When AgIn₂BiI₆ in R3 is calculated with r2SCAN, the volume per atom is 41.9 Å³ per atom.